First-principles data

crystal & space group & system & functional & remark & result \\
\hline
GeSiC & P1, #1 & - & r2SCAN meta-GGA & doubtful & density of states within about 0.4 eV of the Fermi level 0.119 states/eV per atom \\
NbMo$_{4}$ & I4/m, #87 & substitutional Ta impurity at the Nb site (Ta$_{\mathrm{Nb}}$), substituted fraction x = 1/5 & HSE06 hybrid DFT & doubtful: it includes the strain energy of another functional's geometry & substitution energy -0.19 eV \\